| formula | system | theory | remark | result |
|---|---|---|---|---|
| InGaZnO₄ (amorphous, low density, 4.75 g/cm³) | Zn atom (bonded to 4 O; 3.91 Å from the defect) at an O vacancy (charge 0; the missing O was bonded to 2 In, 1 Ga and 1 Zn; nearest metals Ga at 2.0 Å, Zn at 2.5 Å, In at 2.6 Å, In at 2.9 Å and Zn at 3.3 Å) | r²SCAN | not checked against measurements; a learned potential made the glass; with the core hole its sign may differ | initial-state Zn 1s binding-energy shift (relative to its element's mean in the defect-free film) -0.21 eV; initial-state Zn 1s binding-energy shift (relative to the same atom without the defect) -0.01 eV |
| amorphous ternary oxide containing indium and zinc in a mole ratio of 1 to 3 | Zn atom (bonded to 4 O; 2.64 Å from the defect) (the higher in shift of 2 such) at interstitial H (charge +1; as a hydroxyl; nearest metals Zn at 2.5 Å, Zn at 2.5 Å, Zn at 2.6 Å, Zn at 2.6 Å and Zn at 2.6 Å) | r²SCAN | not checked against measurements; a learned potential made the glass; includes a lasting rearrangement of the glass; without the cell's charged background, about 0.2 eV higher per unit of positive charge; with the core hole its sign may differ | initial-state Zn 1s binding-energy shift (relative to its element's mean in the defect-free film) 0.06 eV; initial-state Zn 1s binding-energy shift (relative to the same atom without the defect) 0.18 eV |
| amorphous In-Ga-Zn oxide (In:Ga:Zn = 1:3:6) | Zn atom (bonded to 3 O and 1 H; to 4 O without the defect; 1.95 Å from the defect) at an O vacancy holding one H (charge -1; as H on metal; the missing O was bonded to 1 Ga and 3 Zn; nearest metals Ga at 1.8 Å, Zn at 1.9 Å, Zn at 2.2 Å, Zn at 2.6 Å and Zn at 3.3 Å) | r²SCAN | not checked against measurements; a learned potential made the glass; metals trap two of the electrons, and in HSE06 such forms are almost never as stable as charge +1; without the cell's charged background, about 0.2 eV higher per unit of positive charge; with the core hole its sign may differ | initial-state Zn 1s binding-energy shift (relative to its element's mean in the defect-free film) 0.66 eV; initial-state Zn 1s binding-energy shift (relative to the same atom without the defect) 0.77 eV |
| amorphous In-Ga-Zn oxide (In:Ga:Zn = 2:1:2) | Zn atom (bonded to 4 O; 3.89 Å from the defect) at an O vacancy holding one H (charge -1; as H on metal; the missing O was bonded to 3 In and 1 Ga; nearest metals Ga at 1.6 Å, In at 2.2 Å, In at 2.4 Å, In at 2.5 Å and Ga at 3.4 Å) | r²SCAN | not checked against measurements; a learned potential made the glass; it may ionize in a larger cell; metals trap two of the electrons, and in HSE06 such forms are almost never as stable as charge +1; includes a lasting rearrangement of the glass; without the cell's charged background, about 0.2 eV higher per unit of positive charge; with the core hole its sign may differ | initial-state Zn 1s binding-energy shift (relative to its element's mean in the defect-free film) -0.11 eV; initial-state Zn 1s binding-energy shift (relative to the same atom without the defect) -0.45 eV |
| amorphous indium gallium zinc oxide with an atomic ratio of In:Ga:Zn = 2:1:1 | Zn atom (bonded to 4 O; 3.15 Å from the defect) at an O vacancy (charge 0; the missing O was bonded to 4 In; nearest metals In at 1.9 Å, In at 2.2 Å, In at 2.6 Å, In at 2.7 Å and Zn at 3.2 Å) | r²SCAN | not checked against measurements; a learned potential made the glass; with the core hole its sign may differ | initial-state Zn 1s binding-energy shift (relative to its element's mean in the defect-free film) 0.23 eV; initial-state Zn 1s binding-energy shift (relative to the same atom without the defect) 0.15 eV |
| amorphous ternary oxide containing indium and zinc in a mole ratio of 1 to 2 | Zn atom (bonded to 4 O; 2.57 Å from the defect) at an O vacancy holding two H (charge +2; as one H on metal and a hydroxyl; the missing O was bonded to 2 In and 2 Zn; nearest metals Zn at 2.0 Å, In at 2.1 Å, In at 2.6 Å, Zn at 3.0 Å and Zn at 3.0 Å) | r²SCAN | not checked against measurements; a learned potential made the glass; without the cell's charged background, about 0.2 eV higher per unit of positive charge; with the core hole its sign may differ | initial-state Zn 1s binding-energy shift (relative to its element's mean in the defect-free film) -0.05 eV; initial-state Zn 1s binding-energy shift (relative to the same atom without the defect) 0.15 eV |
| amorphous In-Ga-Zn oxide (In:Ga:Zn = 4:1:1) | Zn atom (bonded to 4 O; 2.68 Å from the defect) at interstitial H (charge -1; as a hydroxyl; nearest metals Ga at 2.5 Å, Zn at 2.7 Å, In at 2.7 Å, Zn at 3.1 Å and In at 3.2 Å) | r²SCAN | not checked against measurements; a learned potential made the glass; it may ionize in a larger cell; metals trap two of the electrons, and in HSE06 such forms are almost never as stable as charge +1; without the cell's charged background, about 0.2 eV higher per unit of positive charge; with the core hole its sign may differ | initial-state Zn 1s binding-energy shift (relative to its element's mean in the defect-free film) 0.19 eV; initial-state Zn 1s binding-energy shift (relative to the same atom without the defect) 0.36 eV |
| amorphous indium gallium zinc oxide with an atomic ratio of In:Ga:Zn = 3:1:2 | Zn atom (neighbours O at 1.94, 1.96, 2.03, 2.18 and 2.48 Å; nearest metal In at 3.03 Å), defect-free, melt-quenched sample 4 | r²SCAN | not checked against measurements; a learned potential made the glass | initial-state Zn 1s binding-energy shift (relative to its element's mean in the defect-free film) -0.19 eV |